compound & system & theory & shortest bond length Ti-Br [Å] & longest bond length Ti-Br [Å] & shortest bond length Ti-Cu (to the surface) [Å] & longest bond length Ti-Cu (to the surface) [Å] & height above the adsorbate-free surface's top heavy atom [Å] \\
\hline
pristine Cu(111) & Ti atom (bonded to 4 Br, and to 3 Cu of the surface) of intact adsorbed TiBr4, coverage 1.14 per nm² & r2SCAN+rVV10 & 2.50 & 2.56 & 2.32 & 3.19 & 2.1 \\